At the transition-state theory with Eckart tunneling on ωB97M-V//ωB97X-D3(BJ) level, the gas-phase reaction MoH2Cp2 + SiCl(OSiH3)3 → MoH2CpCl + Si(OSiH3)3(cyclo[CHCHCHCHCH]) (second reactant: a molecular model of a chloride; surface modeled: silica) (remark: not checked against measurements) shows a base-10 logarithm of the limiting high-pressure rate constant k_∞ in cm³ molecule⁻¹ s⁻¹ at 100 °C of -45.1, a base-10 logarithm of the limiting high-pressure rate constant k_∞ in cm³ molecule⁻¹ s⁻¹ at 200 °C of -39.3, a base-10 logarithm of the limiting high-pressure rate constant k_∞ in cm³ molecule⁻¹ s⁻¹ at 300 °C of -35.5 and a base-10 logarithm of the limiting high-pressure rate constant k_∞ in cm³ molecule⁻¹ s⁻¹ at 400 °C of -32.8.
According to HSE06, the Cr interstitial in beta-Ga2O3 (remark: a lower state may be missing; a further charge may be stable; this method missed its lab check) has a q_max (stable charge states) of 4 e and a lowest thermodynamically stable charge state of 0.00 e.
At the ωB97M-V//ωB97X-D3(BJ) level, gaseous Mo(PhEt)2⁺ (cation of: bis(ethylbenzene)molybdenum) shows a multiplicity of the electronic ground state of 2.
According to HSE06, self-trapped holes (a peroxide at charge +2) in amorphous In-Ga-Zn oxide (In:Ga:Zn = 3:1:1) (on atoms within a few Å of an O site at the top of the valence band, originally bonded to Zn at 1.87 Å, Ga at 1.92 Å, In at 2.03 Å, Fermi level at the conduction band minimum, against the perfect film) (remark: a learned potential made the glass; not checked against measurements, and a related check on crystals missed; one site in one model) has a charged-state formation energy (q = +2) of 2.13 eV.
According to HISS, substitutional N on the O site in amorphous In-Zn-O (In:Zn = 1:3) (substituting for O that had Zn neighbors at 1.95, 2.00 and 2.03 Å and one In at 2.05 Å, Fermi energy at the conduction band edge, with respect to ½N2 and ½O2) (remark: a learned potential made the glass; not checked against measurements, and a related check on crystals missed; a single hole may be bound too weakly; one site in one model) has a charged-state formation energy (q = 0) of 5.07 eV.
At the transition-state theory on rev-vdW-DF2//r²SCAN+rVV10 level, the reaction HfCp(NMe2)3 → C11H22HfN3* + H* (by C-H scission; HfCp(NMe2)3 = (cyclopentadienyl)tris(dimethylamido)hafnium) at a full inhibitor layer of trichloro(propyl)silane (bound by Si(nPr)Cl3 → SiC3H7Cl2* + Cl*; 2.0 per nm²), less one molecule per cell, on bare Cu(111) (1.48 nm² cell, gas at 10 Pa) (remark: not checked against measurements; an unconfirmed saddle; assumes that the H is carried off; the inhibitors move aside, over an unknown barrier; with estimated vibrations) shows a log10(r_net / s⁻¹) per site at 150 °C, competing reactions neglected of 4.1, a log10(r_net / s⁻¹) per site at 250 °C, competing reactions neglected of 3.7 and a log10(r_net / s⁻¹) per site at 350 °C, competing reactions neglected of 2.8.
According to rev-vdW-DF2, the band of the scissor of NH2 bonded to Al (the higher in wavenumber of 2 such; 2 modes per cell) on AlN(0001) surface with 75% of the surface Al sites terminated by NH2 and 25% by NH3 (in-plane cell area of 1.0 nm²) (remark: not checked against measurements; the slab has an unscreened polarization field) has an infrared band strength per cell for out-of-plane polarisation of 0.0 km/mol.
According to PBEsol on r²SCAN+rVV10 geometries, a SrTiO3–SrHfO3 perovskite superlattice with (111) orientation (alternating slabs of 1 and 3 cation planes, no applied stress, P21/c, pseudocubic basis (a ≤ b ≤ c)) (remark: not checked against measurements) has an average BEC of Hf along a of 6.01 e, a site-averaged b-axis Born effective charge of hafnium of 5.98 e, an average Born effective charge of Hf along the c axis of 5.98 e, an average BEC of O along a of -2.86 e, a site-averaged b-axis Born effective charge of oxygen of -2.85 e and an average Born effective charge of O along the c axis of -2.85 e.
According to LDA, polar orthorhombic (Pca21) HfO2 with La on 12.5% of the cation sites and Nb on 12.5% of the cation sites (stress-free, one quasi-random Hf24La4Nb4O64 cell, single domain, axis 1 the long one and 3 along the polarization as counted from fluorite) (remark: not checked against measurements) has a piezoelectric coefficient d33 of -8.1 pm/V, a piezoelectric coefficient d31 of -3.3 pm/V, a piezoelectric coefficient d32 of 0.8 pm/V, a piezoelectric coefficient d15 of -2.7 pm/V, a piezoelectric coefficient d24 of 11.4 pm/V and a thin-film piezoelectric coefficient d33,f along c, substrate-clamped of -8.74 pm/V.
According to PBE0-D3(BJ)//ωB97X-D3(BJ), the fragmentation of an isolated ScCl2(NCO) molecule into ScCl2⁻ and NCO upon electron attachment (remark: not checked against measurements) has a thermochemical onset at 0 K of 3.76 eV.
According to ωB97M-V//r²SCAN+rVV10 with a CCSD(T) cluster correction, the reaction N-H* + SiMe3(NC4H8) → N-SiMe3* + pyrrolidine (first ligand exchange) on β-Si3N4(0001) with mixed NH2 (6.0 per nm²) and NH (6.0 per nm²) termination (A = 1.50 nm² per surface cell) (remark: not checked against measurements) has an E_ads of the unreacted molecule (negative = bound) of -0.69 eV, an energy of reaction between isolated reactants and isolated products of -0.33 eV, a ΔE_rxn from the separated reactants to the adsorbed products, prior to desorption of -0.78 eV and a ΔE_des of the gaseous product of 0.44 eV.
According to HSE06, a vacancy on the O sublattice neighboring F substituting for O in m-HfO2 (O sites: CN = 4 to Hf, d_avg = 2.20 Å, and CN = 3 to Hf, d_avg = 2.08 Å, M = 1 μB (q = +2), 0 μB (q = +1), metastable at q = +2) (remark: the pair isn't bound at some charges; such values missed their lab check) has a PL FWHM (0 K, electron capture, initial charge +2) of 0.48 eV.
At the PBE0-D3(BJ)/SMD//B3LYP-D4 level, the aqueous cleavage of the Si-C bond of SiF3-CH3 (a cluster model of a low-k organosilicate) by HF2⁻ (1 further explicit water, etchant at 1 mol/L, an alternative to the lowest path found, associative path) (remark: this method missed its lab check; with so few waters the separated reactants lie too high, so the etchant seems too reactive) shows a Gibbs free energy barrier at 25 °C (largest rise from the reactants or any preceding minimum) of 131.6 kJ mol⁻¹.
According to r2SCAN, substitutional As on the Si sublattice at the Σ5 (310)/[001] STGB in fluorite NiSi2 (on the most open Si site of the GB, 1 solute/0.92 nm²) (remark: not checked against measurements) has a segregation energy relative to a substitutional site in bulk NiSi2 (negative = favorable segregation) of -0.65 eV.
According to PBEsol ΔSCF on r²SCAN+rVV10 geometries, a C atom (in C5H5; bonded to H and 2 C, and to Ru of the surface; one of 4 alike) of the adsorbed product of the step RuCp2 → Ru(C5H5)* + C5H5* on pristine Ru(0001) (θ = 0.99 nm⁻²) (remark: its lab check passed, but had no case like this; the product may have lower forms) has a binding energy of the C 1s photoemission line (zero at the Fermi level, calibrated using one measured line) of 284.11 eV.
At the a mean-field microkinetic model on r²SCAN+rVV10//rev-vdW-DF2 (worse than guessing on published processes) level, thermal ALD of IrSi on Si-terminated IrSi(011) (axes b < a < c) from IrCp(CO)2, then SiH2I2 (doses: 10 Pa for 2 s then 100 Pa for 10 s, with 5 s purges) (remark: this model missed its lab check; growth from the precursor alone may be false; the precursor already loosens a ligand as it lands; the model has no sink for the precursor's carbon, so any that stays limits growth; some by-products' volatility is assumed; no growth of IrSi, with solid SiC favoured; that may be false, as this functional puts deposition too far uphill; not yet steady) shows a net growth per cycle (GPC) of Ir at 100 °C of 0.00 atoms/nm² and a net growth per cycle (GPC) of Si at 100 °C of 0.00 atoms/nm².
At the LDA level, anatase TiO2 with 1 B for Ti and 1 F for O in 8 formula units (lowest arrangement found, stress-free, space group P1, the ideal anatase cell's axes a ≤ b) (remark: not checked against measurements; the cell is polar, so this may be a frozen ferroelectric's response; includes local shifts around the defects) shows an ionic polarization calculated from formal charges of 22.6 μC/cm².
According to ωB97M-V//ωB97X-D3(BJ), gaseous AsMe(iPr) (name: isopropyl(methyl)arsenic) (remark: not checked against measurements) has an adiabatic electron affinity of 0.79 eV.
According to LDA, Sc-doped wurtzite GaN with Sc on 41.7% of cation sites ((0001) film, +1% epitaxial strain, one Ga28Sc20N48 SQS supercell) (remark: the same calculation in r2SCAN+rVV10 missed its lab check) has a basal-plane high-frequency permittivity ε_∞,11, 3 ∥ c of 6.30 and an ε∞ (E ∥ c) of 6.55.
At the optB88-vdW//rev-vdW-DF2 level, N2H4* + Cl* -> NH2NH* + HCl* on Ir (111) (remark: not checked against measurements) shows an energy of reaction with all species adsorbed separately of 0.81 eV.
At the r²SCAN+rVV10 level, the reaction Al* + 3 F* + 2 H(Me2amd)(g) → Al vacancy + AlF(Me2amd)2(g) + 2 HF(g) (Me2amd = N,N'-dimethylacetamidinate) at a top Al atom (originally bonded to 3 O and 3 F) on fluorinated α-Al2O3(0001), with 15.3 F per nm² (1.37 nm² cell) (remark: this method missed its lab check on which materials etch) shows an overall reaction energy per removed atom of 5.06 eV.
At the HSE06 on r²SCAN geometries level, an O atom (bonded to 1 Ga and 3 Zn; 3.78 Å from the defect) at interstitial H (charge +1; as a hydroxyl; nearest metals Zn at 2.3 Å, Zn at 2.4 Å, Zn at 2.5 Å, Zn at 2.7 Å and Zn at 3.0 Å) in amorphous Ga-Zn-O with Ga:Zn = 1:5 (remark: such values missed their lab check; a learned potential made the glass) shows a ¹⁷O quadrupole coupling constant (C_Q) of -1.42 MHz.
According to r²SCAN+rVV10, HBr adsorbed on chlorinated rutile TiO2(110) with 2.6 terminal and 2.6 bridging Cl per nm² (adsorbed as the whole molecule, 0.87 per square nanometre) (remark: not checked against measurements; depends on the slab's thickness; at best metastable, as a reacted form is lower in r2SCAN+rVV10) has an adsorbate binding energy E_b (more negative = stronger binding) of -0.57 eV.
At the r2SCAN level, CrB-type TaB (r2SCAN cell and atomic positions, with b > a > c) shows a (ρ₀λ)_a, constant mean free path of 19.2 ×10⁻¹⁶ Ω m², a resistivity–mean free path product for transport along b, constant-λ approximation of 13.0 ×10⁻¹⁶ Ω m², a c-axis ρ₀λ figure of merit in the constant-mean-free-path approximation of 12.9 ×10⁻¹⁶ Ω m² and a constant-mean-free-path ρλ (harmonic mean over the three principal axes) of 14.5 ×10⁻¹⁶ Ω m².
At the PBEsol + Boltzmann transport level, fcc Cu(100) surface covered by a thin Ta layer quenched from the melt (layer areal density 26 atoms/nm², average of 2 samples, 102 Å² in-plane cell) (remark: the same calculation in r2SCAN missed its lab check; a learned potential made the layer; so thin a layer can crystallize, which makes the result depend on the cell) shows a degree of diffuse electron scattering, 1 - p (0 when purely specular) of 0.983 and a (ρ_film − ρ_0)·t/2 for a thick film with two identical surfaces of 11.27 μΩ cm nm.
According to ωB97M-V/SMD//B3LYP-D4 with 12 explicit outer waters plus a DLPNO-CCSD(T) correction found without them, [Ge(OH)4](aq) + HF ⇌ [GeF(OH)3(H2O)](aq) (remark: not checked against measurements, and ωB97M-V/SMD's mean absolute error on binding constants is 1.8 log units) has a log10 equilibrium constant (25 °C) of 1.1.
According to r²SCAN+rVV10, a freestanding ZrO2 membrane with (001) faces and 6 cation layers, derived from the antipolar orthorhombic Pbca polymorph (hkl for a 10.1 × 5.3 × 5.1 Å cell, adsorbate-free, in-plane cell optimized, areas quoted as cleaved) (remark: this method missed its lab check) has a (d_1,2 − d_bulk)/d_bulk for cation planes numbered from the surface (mean over both sides of the slab) of -1.3 %, a (d_2,3 − d_bulk)/d_bulk for cation planes numbered from the surface (mean over both sides of the slab) of 0.3 % and a (d_3,4 − d_bulk)/d_bulk for cation planes numbered from the surface (mean over both sides of the slab) of 0.1 %.
According to HSE06-D3(BJ)//r²SCAN+rVV10, the reaction Ga* + F* + Al(CH3)3(g) → Ga(CH3)* + AlF(CH3)2(g) at a top Ga atom (originally bonded to 5 F) on GaF3 in the amorphous phase (surface area of 1.39 nm² per cell) (remark: not checked against measurements; one site of one small amorphous model) has a reaction energy of the ligand's uptake of -1.75 eV.
At the HSE06 ΔSCF level, an added N atom (bonded to 2 Al at 1.84 to 1.94 Å, 1 Ga at 1.97 Å and 1 Zn at 2.00 Å; 1.2 Å into the amorphous Al2O3 from the interface) at an O vacancy with 2 N in place of 2 O beside it (charge +3; spin moment 1 μB; 1.3 Å into the amorphous Al2O3 from the interface) in a stack of a-Al2O3-coated a-InGaZn4O7 (remark: atoms' shifts narrowly missed their lab check; one small model of the interface; the mean of any spin-split line; includes a wider rearrangement of the stack; atoms move off their sites) shows a N 1s peak position (binding energy, amorphous InGaZn4O7 VBM at zero, calibrated to one experimental peak) of 395.05 eV.
At the B2GP-PLYP-D3(BJ)//ωB97X-D3(BJ) level, gaseous MoCp(CO) (name: carbonyl(cyclopentadienyl)molybdenum) (remark: a ground state's spin is unsure; spin-contaminated) shows a vertical ionization potential of 6.66 eV.
According to rev-vdW-DF2, the transition state for diffusion of H into the Al-terminated Al3Ta(110) surface (the most weakly bound atom of an adsorbed layer of 10.0 H atoms/nm² (7 per cell), with the others left on the surface, between its most stable site up to 2.15 Å deep and that 2.15 to 5 Å deep) has a h_H above the clean-surface top atomic plane of -3.89 Å, a shortest H–Al distance of 1.65 Å, a d(H–H) to the nearest other atom of the adlayer of 4.82 Å and a H Bader charge of -0.91 e.
At the ωB97M-V//ωB97X-D3(BJ) level, the dissociation of Ag(O2CH)⁻ into Ag⁻ and O2CH in the gas phase (remark: not checked against measurements) shows a dissociation energy at 0 K of 3.42 eV.